We ran PBEsol on r2SCAN geometries on the recoil ejection of F from the surface of hydroxylated monoclinic HfO2(001), with 7.6 bridging OH per nm², then modified (OH replaced by F: 0.9 per nm²) (F bonded to 2 Hf atoms of the slab and 0.60 Å lower than the highest atom, initial velocity along the outward normal, 1.06 nm² supercell, T = 0 K) (remark: not checked against measurements) and found that its single-point removal energy of neutral F with no geometry optimization is 7.54 eV.